Formula & Space group & Functional & Result \\
\hline
ZnCa$_3$Ge$_5$O$_{14}$ & P321 & r²SCAN & elastic constant C$_{11}$ 136 GPa; elastic constant C$_{12}$ 79.1 GPa; elastic constant C$_{13}$ 75.5 GPa; elastic constant C$_{33}$ 220 GPa; elastic constant C$_{44}$ 38.8 GPa; elastic constant C$_{14}$ 7.1 GPa \\
Ti2PtCu2AuZn2 & P-4m2 & r²SCAN & elastic constant C$_{11}$ 239 GPa; elastic constant C$_{12}$ 85.4 GPa; elastic constant C$_{13}$ 156 GPa; elastic constant C$_{33}$ 168 GPa; elastic constant C$_{44}$ 74.8 GPa; elastic constant C$_{66}$ 10.0 GPa \\
Sn$_4$Ag$_2$Sr$_3$ & C2/m & r²SCAN & elastic constant C$_{44}$ 23.8 GPa; elastic constant C$_{55}$ 16.5 GPa; elastic constant C$_{66}$ 36.5 GPa; elastic constant C$_{15}$ -3.1 GPa; elastic constant C$_{25}$ 1.6 GPa; elastic constant C$_{35}$ -2.2 GPa \\
ZnZrHf & Fmmm & r²SCAN & elastic constant C$_{44}$ 61.5 GPa; elastic constant C$_{55}$ 29.3 GPa; elastic constant C$_{66}$ 9.7 GPa \\
IrCoAcO$_6$ & P312 & r²SCAN+U & elastic constant C$_{11}$ 239 GPa; elastic constant C$_{12}$ 127 GPa; elastic constant C$_{13}$ 104 GPa; elastic constant C$_{33}$ 192 GPa; elastic constant C$_{44}$ 55.5 GPa; elastic constant C$_{15}$ 25.0 GPa \\
Mn$_3$YSr$_2$O$_8$ & P4/mmm & r²SCAN+U & elastic constant C$_{11}$ 289 GPa; elastic constant C$_{12}$ 141 GPa; elastic constant C$_{13}$ 71.6 GPa; elastic constant C$_{33}$ 196 GPa; elastic constant C$_{44}$ 62.0 GPa; elastic constant C$_{66}$ 121 GPa \\
FeNbTa & Ima2 & r²SCAN & elastic constant C$_{44}$ 57.0 GPa; elastic constant C$_{55}$ 53.6 GPa; elastic constant C$_{66}$ 53.1 GPa \\
Zr$_3$Gd$_4$O$_{12}$ & P$\bar{1}$ & r²SCAN & elastic constant C$_{11}$ 284 GPa; elastic constant C$_{12}$ 132 GPa; elastic constant C$_{13}$ 122 GPa; elastic constant C$_{22}$ 234 GPa; elastic constant C$_{23}$ 117 GPa; elastic constant C$_{33}$ 247 GPa \\